Ba₂Ag₂O₅ (space group P4₂/m) by r²SCAN (remark: the magnetic order is undecided) -> net magnetization 0.01 μB per atom
KBa₃Zn₃Al₂Si₁₈ (space group P23) by r²SCAN -> net magnetization 0.00 μB per atom
As2Se3 (space group R3c) by r2SCAN+D4 -> net magnetization 0.00 μB per atom
LuCoSi (space group P4/nmm) by r²SCAN -> net magnetization 0.00 μB per atom
Li₃Y₃Te₂O₁₂ (space group Ia3̄d) by r²SCAN -> net magnetization 0.00 μB per atom
Ti₅Ag₄ (space group P3m1) by r²SCAN -> net magnetization 0.00 μB per atom
ordered Hf₀.₅Ti₀.₅O₂ (space group R3) by r²SCAN -> net magnetization 0.00 μB per atom
InBrCl₂ (space group Cccm) by r2SCAN+rVV10 -> net magnetization 0.00 μB per atom
K2BiF7 (space group P21/c) by HSE06 -> net magnetization 0.00 μB per atom
HfAlSi (space group Cmcm) by r²SCAN -> net magnetization 0.00 μB per atom
La₄Pt₂ThTe₈ (space group I4̄) by r2SCAN+rVV10 -> net magnetization 0.00 μB per atom
NaGeP (space group P6₃mc) by r²SCAN -> net magnetization 0.00 μB per atom
IrPt6CuSi4 (space group P-42m) by r²SCAN -> net magnetization 0.00 μB per atom
BaScSi (space group P4/nmm) by r2SCAN+rVV10 -> net magnetization 0.26 μB per atom
Lu7Zr8N16 (space group Cmcm) by r²SCAN -> net magnetization 0.00 μB per atom
La6Ni10Br (space group Cmmm) by r²SCAN -> net magnetization 0.00 μB per atom